Simulation summary

PBEsol+DMFT run on Fe3Co2Ni (P4mm) finished: max. long-lived d moment (PM state) = 1.780 μ_B, largest equal-time local magnetic moment of any d shell = 2.371 μ_B, quasiparticle mass enhancement = 2.880